First-principles data

Calculations on a Zn atom (with a share of the trapped electrons; neighbours O at 1.89 and 1.95 Å; nearest metal Ga at 2.34 Å; 2.74 Å from the defect) at interstitial H (charge -1; as a hydroxyl; nearest metals Ga at 2.4 Å, Zn at 2.5 Å, Ga at 2.5 Å, Zn at 2.7 Å and Zn at 2.8 Å) in non-crystalline InGaZnO₄ formed by cooling at 3 kelvin per picosecond with LAK on r2SCAN geometries (remark: such values missed their lab check; a learned potential made the glass; it may ionize in a larger cell; metals trap two of the electrons, and in HSE06 such forms are almost never as stable as charge +1; includes a lasting rearrangement of the glass) yield a nuclear quadrupole coupling constant C_Q of ⁶⁷Zn of 48.2 MHz and an asymmetry ηQ of the quadrupole coupling tensor of 0.75.